{"compound": "a-InGaZnO4 obtained at a quenching rate of 3 K ps⁻¹", "system": "H atom (of a hydroxyl; nearest O at 0.978 and 1.84 Å; its O has Ga at 1.90 Å (which has 4 O), Ga at 2.03 Å (5 O)) at interstitial H (charge +1; as a hydroxyl; nearest metals Ga at 2.3 Å, Ga at 2.4 Å, In at 2.6 Å, Ga at 3.0 Å and Ga at 3.0 Å)", "method": "LAK on r2SCAN geometries", "remark": "such values missed their lab check, which had only other elements; a learned potential made the glass", "quadrupole coupling C_Q of ²H [MHz]": 0.245, "field-gradient asymmetry η": 0.05}